{"formula": "tetragonal tetratantalum hafnium pentacarbide (HfTa4C5)", "sg": "I4/m, #87", "case": "F replacing C (next to 2 Hf and 4 Ta), 1 in every 15 substituted", "xc": "MS1", "remark": "doubtful: it includes the strain energy of another functional's geometry", "substitutional energy [eV]": -1.44}
{"formula": "monoclinic Cu2HgSnS2Se2", "sg": "C2, #5", "case": "Br replacing S, 1 in every 8 substituted", "xc": "DFT-PBEsol", "substitutional energy [eV]": 0.40}
{"formula": "2H-copper aluminum oxide", "sg": "P63/mmc, #194", "case": "Ag replacing Cu, 1 in every 8 substituted", "xc": "DFT-PBEsol", "substitutional energy [eV]": 0.56}
{"formula": "tetragonal Nb2IrRh", "sg": "P4/mmm, #123", "case": "Hf replacing Nb, 1 in every 16 substituted", "xc": "PET-OMat-S (machine-learned potential)", "substitutional energy [eV]": -0.74}
{"formula": "ilmenite-type zinc metastannate", "sg": "R-3, #148", "case": "Ta replacing Zn, 1 in every 8 substituted", "xc": "DFT-PBEsol", "substitutional energy [eV]": -1.38}
{"formula": "rhombohedral GeAs2Te4", "sg": "R-3m, #166", "case": "I replacing Te (6-fold site), 1 in every 16 substituted", "xc": "vdW-DF", "remark": "doubtful: it includes the strain energy of another functional's geometry", "substitutional energy [eV]": -0.56}
{"formula": "orthorhombic MgP2", "sg": "Cmce, #64", "case": "Sn replacing P (4-fold site), 1 in every 24 substituted", "xc": "DFT-r2SCAN", "substitutional energy [eV]": 1.86}
{"formula": "tetragonal ordered PbS0.375Se0.5Te0.125", "sg": "P4/mmm, #123", "case": "Cl replacing Se (site 2 of 2), 1 in every 8 substituted", "xc": "PET-OMat-S (machine-learned potential)", "substitutional energy [eV]": -0.43}
{"formula": "monoclinic CoPt2Ni", "sg": "Cm, #8", "case": "Cu replacing Ni (site 3 of 3), 1 in every 12 substituted", "xc": "DFT-PBEsol", "remark": "doubtful: it relaxed to a cell whose proportions differ from the given one's by over 8%", "substitutional energy [eV]": -0.05}
{"formula": "rock-salt hafnium nitride", "sg": "Fm-3m, #225", "case": "Co replacing Hf, 1 in every 16 substituted", "xc": "PET-OMat-S (machine-learned potential)", "substitutional energy [eV]": 3.44}
{"formula": "D022 titanium trialuminide", "sg": "I4/mmm, #139", "case": "Mo replacing Ti, 1 in every 9 substituted", "xc": "rev-vdW-DF2", "remark": "doubtful: it includes the strain energy of another functional's geometry", "substitutional energy [eV]": 0.23}
{"formula": "Pb4Sn3S4Se3", "sg": "Cm", "case": "Sb substituting for S (site 3 of 4), 1 in 12", "xc": "DFT-PBEsol", "remark": "doubtful", "substitutional energy [eV]": 1.89}
{"formula": "monoclinic AgBi2Se3Cl", "sg": "P21/m, #11", "case": "I replacing Cl, 1 in every 4 substituted", "xc": "DFT-PBEsol", "substitutional energy [eV]": 0.77}
{"formula": "cubic yttrium hexaboride (YB6)", "sg": "Pm-3m, #221", "case": "Pb replacing Y, 1 in every 8 substituted", "xc": "DFT-HSE06", "substitutional energy [eV]": 4.35}
{"formula": "orthorhombic HfTi4Mo3Si8", "sg": "Pmm2, #25", "case": "Ge replacing Si (site 2 of 4), 1 in every 16 substituted", "xc": "DFT-PBEsol", "substitutional energy [eV]": 0.23}
{"formula": "Cd2ZnSSe2", "sg": "P3m1", "case": "Hg substituting for Zn, 1 in 4", "xc": "DFT-r2SCAN", "substitutional energy [eV]": 1.19}
{"formula": "rhombohedral CrRu2Sn", "sg": "R-3m, #166", "case": "Al replacing Sn, 1 in every 8 substituted", "xc": "DFT-r2SCAN", "substitutional energy [eV]": -0.97}
{"formula": "SnGeTe2", "sg": "C2", "case": "Tl substituting for Sn (site 2 of 3), 1 in 9", "xc": "MACE-MPA-0 (machine-learned potential)", "substitutional energy [eV]": -0.01}
{"formula": "hexagonal Co5Ge3", "sg": "P63/mcm, #193", "case": "Pb replacing Ge, 1 in every 12 substituted", "xc": "DFT-PBEsol", "substitutional energy [eV]": 2.59}
{"formula": "orthorhombic SrPdIn", "sg": "Pnma, #62", "case": "Pt replacing Pd, 1 in every 8 substituted", "xc": "DFT-PBEsol", "substitutional energy [eV]": -0.32}
{"formula": "rhombohedral Mn4CrSe8", "sg": "R-3m, #166", "case": "Ge replacing Mn (site 1 of 2), 1 in every 8 substituted", "xc": "DFT-r2SCAN", "substitutional energy [eV]": 1.87}
{"formula": "tetragonal CuBS2", "sg": "I-42d, #122", "case": "Pb replacing Cu, 1 in every 8 substituted", "xc": "DFT-r2SCAN", "substitutional energy [eV]": 4.66}
{"formula": "TiMo3Se2Te6", "sg": "P3m1", "case": "S substituting for Te (site 1 of 6), 1 in 18", "xc": "PET-OMat-S (machine-learned potential)", "remark": "doubtful: it includes the strain energy of another functional's geometry", "substitutional energy [eV]": -0.82}
{"formula": "Mn5Si3-type Y5Si3", "case": "Mn replacing Si, 1 in every 12 substituted", "xc": "DFT-PBEsol", "substitutional energy [eV]": 3.22}
{"formula": "tetragonal palladium sulfide", "case": "Ni replacing Pd (site 3 of 3), 1 in every 16 substituted", "xc": "vdW-DF", "remark": "doubtful: it includes the strain energy of another functional's geometry", "substitutional energy [eV]": 0.17}
{"formula": "orthorhombic AgCuIn4", "sg": "Cccm, #66", "case": "Li replacing Cu, 1 in every 6 substituted", "xc": "DFT-HSE06", "substitutional energy [eV]": -0.45}
{"formula": "NaBeAs", "sg": "P63/mmc", "case": "Zn substituting for Na, 1 in 8", "xc": "rev-vdW-DF2", "remark": "doubtful: it includes the strain energy of another functional's geometry", "substitutional energy [eV]": 1.95}
{"formula": "tetragonal ordered SrPd2P1.5Sb0.5", "sg": "P-4m2, #115", "case": "Cd replacing Sb, 1 in every 4 substituted", "xc": "PET-OMAD-S (machine-learned potential)", "substitutional energy [eV]": 0.45}
{"formula": "rhombohedral Au6CuIn3", "sg": "R-3, #148", "case": "Ga replacing Au (next to 5 Au, 1 Cu and 5 In), 1 in every 24 substituted", "xc": "vdW-DF-cx", "remark": "doubtful: it includes the strain energy of another functional's geometry", "substitutional energy [eV]": 0.12}
{"formula": "hexagonal Ta2Nb2MoP5", "sg": "P-6m2, #187", "case": "Bi replacing Ta, 1 in every 6 substituted", "xc": "DFT-r2SCAN", "substitutional energy [eV]": 5.80}
{"formula": "rhombohedral LaYBiTe", "sg": "R3m, #160", "case": "P replacing Te, 1 in every 7 substituted", "xc": "DFT-HSE06", "substitutional energy [eV]": -0.26}
{"formula": "NiCu2O4", "sg": "Fddd", "case": "Co substituting for Ni, 1 in 4", "xc": "DFT-HSE06", "remark": "doubtful: it includes the strain energy of another functional's geometry", "substitutional energy [eV]": -1.11}